First-principles data

With Boltzmann equation in the hybrid HSE06, with Al's mass set to 63.5, we obtain for chalcopyrite copper aluminum sulfide (temperature: 300, mass of: Al, mass: 63.5) a wave-like tunneling fraction of κL at 300 K from the HSE06 Boltzmann transport equation with one element's atomic mass altered of 1.80 %, a HSE06-BTE ratio of four-phonon to total scattering for heat-conducting modes at T = 300 K, with the mass of one atomic species altered of 13.8 %, a phonon mean free path at 50% cumulative lattice thermal conductivity at 300 K (BTE, HSE06, one element's mass changed) of 202.8 nm, an a-axis lattice thermal conductivity at 300 K (BTE, HSE06, atomic mass of one element modified) of 7.78 W/m-K, a b-axis lattice thermal conductivity κ_lat at 300 K with mass substitution on one element (HSE06, phonon BTE) of 7.78 W/m-K and a lattice thermal conductivity along the c axis at 300 K (BTE, HSE06) with the atomic mass of one element altered of 8.06 W/m-K.
With Boltzmann equation in the hybrid HSE06, with W's mass set to 88.9, we obtain for Y6WO12 (R-3, rhombohedral) (temperature: 300, mass of: W, mass: 88.9) a wave-like tunneling fraction of κL at 300 K from the HSE06 Boltzmann transport equation with one element's atomic mass altered of 13.09 %, a HSE06-BTE ratio of four-phonon to total scattering for heat-conducting modes at T = 300 K, with the mass of one atomic species altered of 9.7 %, a phonon mean free path at 50% cumulative lattice thermal conductivity at 300 K (BTE, HSE06, one element's mass changed) of 38.0 nm, an a-axis lattice thermal conductivity at 300 K (BTE, HSE06, atomic mass of one element modified) of 3.63 W/m-K, a b-axis lattice thermal conductivity κ_lat at 300 K with mass substitution on one element (HSE06, phonon BTE) of 3.63 W/m-K and a lattice thermal conductivity along the c axis at 300 K (BTE, HSE06) with the atomic mass of one element altered of 4.76 W/m-K.